Calculated properties

Q: What does optB88-vdW//rev-vdW-DF2 give for the splitting of surface-bound RhO into adsorbed rhodium and oxygen atoms on Rh(111) (remark: the same calculation in rev-vdW-DF2 missed its lab check)?
A: The activation barrier relative to the adsorbed reactant is 0.12 eV.

Task: estimate the DD-PBE0 on HSE06 geometries result for the O self-interstitial in IGZO (InGaZnO$_{4}$) [P2/m] (Ga and Zn ordered in rows, charge -1, spin 1/2, about Cs symmetry, nucleus: Ga with 5 O at 1.82 to 2.09 Å, 3.35 Å from the atom with the most spin) (remark: this charge is never the stable one; the state is in doubt).
Answer: ⁶⁹Ga quadrupole coupling constant 16.6 MHz and spin-up minus spin-down electron count in the atom's Voronoi cell -0.003 electrons

Task: estimate the HSE06 on r2SCAN+rVV10 geometries result for a free-standing (100) film of 6 cation layers cut from antipolar orthorhombic (Pbca) ZrO2 (indexed on a 10.1 × 5.3 × 5.1 Å cell, with 2 × (O added as a peroxide) on each face per 27 Å² cell) (remark: not checked against measurements; the k-mesh can miss a band edge).
Answer: EA (bulk band edge, mean of both faces) 4.88 eV

Task: estimate the scalar-relativistic r2SCAN result for an isolated pair of neutral Zr and Cd atoms (lowest electronic state found, the interaction energy over the bare nuclei's repulsion) (remark: not checked against measurements; r2SCAN's free Zr atom has a configuration that isn't the lowest in CCSD(T)).
Answer: φ(r = 1.1 Å) 0.00552, φ(r = 1.2 Å) 0.00399, φ(r = 1.3 Å) 0.00290, φ(r = 1.4 Å) 0.00213, φ(r = 1.5 Å) 0.00157 and φ(r = 1.6 Å) 0.00115

Task: estimate the scalar-relativistic MP2 result for an isolated neutral B–Pd atom pair (pair energy minus the sum of the isolated-atom energies, lowest state found) (remark: not checked against measurements; less sure, as one determinant describes the pair poorly).
Answer: interatomic potential at 0.7 Å 164.3 eV

Task: estimate the r²SCAN result for interstitial oxygen close to the interface of o-HfO$_{2}$(100) with amorphous SiO$_{2}$ (1.3 Å into the amorphous SiO2 from interface 1, bonded to 1 O + 1 Si at charge 0, bonded to 1 Hf + 1 Si at charge -2) (remark: one site in one model; shallow levels aren't counted).
Answer: stable charge state with the Fermi level at the VBM of orthorhombic HfO$_{2}$ 0.00 e and favoured charge state with the Fermi level at the conduction band edge of orthorhombic HfO$_{2}$ -2 e

Task: estimate the LAK on r2SCAN geometries result for a Zn atom (neighbours O at 1.92, 1.97, 2.10 and 2.35 Å; H at 1.64 Å; nearest metal Zn at 2.78 Å; 1.64 Å from the defect) at an O vacancy holding two H (charge 0; as two H on metals; the missing O was bonded to 1 In and 3 Zn; nearest metals Zn at 1.9 Å, Zn at 1.9 Å, In at 2.1 Å, Zn at 2.2 Å and In at 3.6 Å) in a-InGaZnO (In:Ga:Zn = 5:1:6) (remark: such values missed their lab check; a learned potential made the glass).
Answer: ⁶⁷Zn quadrupole coupling constant (C_Q) -19.2 MHz and quadrupolar asymmetry 0.65

Task: estimate the ωB97M-V//ωB97X-D3(BJ) result for the gas-phase dissociative electron attachment e⁻ + SnMe2(NH2) → SnMe2 + NH2⁻ (remark: not checked against measurements).
Answer: minimum energy thermochemically required for the reaction at 0 K 1.43 eV